First-principles data

According to GGA-PBEsol, monoclinic BeZnSi2As4 in C2 has a CBM effective mass of 0.35 m0.

According to GGA-PBEsol, Li4SnO4 in Cmcm has a CBM effective mass of 0.51 m0.

At the HSE12s level, a 2D sheet of monoclinic Ga2SeS in Pm (1 layer) (remark: doubtful) shows a CBM effective mass of 0.44 m0.

According to LDA, a 2D sheet of α-bismuth telluride (2 layers) has a CBM effective mass of 0.08 m0.